Q: What does GGA-PBEsol give for Pb3CdTeS3 (Pmmm, no. 47)?
A: The shear modulus (Hill average) is 26.26 GPa, the Young's modulus (Hill average) is 68.06 GPa, the highest zone-centre vibration of the computed cell is 220.0 cm⁻¹, the Poisson's ratio (Hill average) is 0.296, the longitudinal speed of sound in a polycrystal is 3.469 km/s and the transverse speed of sound in a polycrystal is 1.868 km/s.

Task: estimate the HSE result for BaCu2Ga (R-3m, no. 166).
Answer: volume 23.2 Å³ per atom